niobium tungsten sulfide NbW₂S₆, Cl replacing S (ClS) (next to 1 Nb and 2 W) in a sheet, on 1 of 30 sublattice sites; PET-MAD-S 1.6 (machine-learned potential); substitution energy E_sub -0.10 eV
rhombohedral Al₃NO₃ in R3̄m, neutral N vacancy (VN), 56-atom supercell, referenced to the pure elements; PBE+D3 (remark: doubtful: it includes the strain energy of another functional's geometry); E_f 6.01 eV
orthorhombic Ag-Cu-Ni-Sn compound AgCuNiSn(100) surface in Pmn2₁, slab thickness = 6.7 Å; r2SCAN; electron work function 4.66 eV
nickel phosphorus trisulfide, sheet; PBE (remark: not the ground state); largest on-site spin moment 1.263 μ_B; average DOS within approximately ±0.4 eV of the Fermi level 0.296 states/eV per atom; degree of spin polarisation around E_F -0.28 %
TiVSi4 in F222; PET-MAD-S 1.6 (machine-learned potential); lowest zone-centre optic mode frequency (negative when imaginary) 196.5 1/cm
monoclinic TeSeO₆ in C2; HSE06@PBE; computed E_g 3.61 eV
trigonal In₂GaSbAs₂ in P3m1, Al replacing Ga (AlGa), on 1 of 4 sublattice sites; PBE+D3(BJ) (remark: doubtful: it includes the strain energy of another functional's geometry); substitution energy E_sub -0.02 eV
tetragonal ordered GaTa₀.₂₅Nb₀.₇₅O₄ in I4̄2m; PBEsol; formation energy per atom -2.36 eV per atom
HfTiO4 in P21/m, (010) surface, 5.8 Å film; PBEsol+U; ionization potential (IP) 7.59 eV
rutile hafnia(001) surface, slab thickness = 8.0 Å; PBEsol; ionization potential (IP) 5.16 eV
tetragonal titanium tungsten oxide TiWO₄(100) surface in I4̄m2, slab thickness = 7.8 Å; optB86b-vdW+U (remark: doubtful: it includes the strain energy of another functional's geometry); surface energy σ 1.19 J m-2
cubic Mg₃CTe in Pm3̄m, neutral Te vacancy (VTe), periodic cell with 40 atoms; PW91; computed HOMO-LUMO gap 0.027 eV
Hf3S4Se2 in C2/m, sheet, 2 layers; PBE+D3(BJ); cleavage energy 0.41 J m-2
rhombohedral ordered AlP₀.₅As₀.₅ in R3̄m; MACE-MPA-0 (machine-learned potential); Hill shear modulus 43.21 GPa; E_VRH 112.3 GPa; second-order elastic constant C11 150.0 GPa; second-order elastic constant C12 64.31 GPa; second-order elastic constant C13 68.01 GPa; second-order elastic constant C33 140.3 GPa
orthorhombic manganese phosphide(001) surface, slab thickness = 5.8 Å; r2SCAN (remark: doubtful); electron work function 5.15 eV
CdCl2-type nickel(II) iodide, sheet, thickness of 4 layers; PBE+D3(BJ) (remark: not the ground state); electron affinity 5.02 eV